ωB97X predicts that BaIrSbO6 (P312) has a computed gap between filled and empty levels of 6.702 eV and a largest spin moment on one atom of 1.324 μB.
MACE-MPA-0 (machine-learned potential) predicts that orthorhombic Mo2WPt6CuNi2 (Cmmm) has a bulk modulus of 226 GPa.
PET-OMat-S (machine-learned potential) predicts that Ag substituting for Li in LiPd2 (Fd-3m) (1 in 8) has a substitution energy of 0.87 eV.
PBEsol gives an In-for-Cd substitution (site 2 of 3) in triclinic Cd3Zn3SeTe5 (P1) (1 out of 6) (remark: doubtful) a substitution energy of 0.80 eV.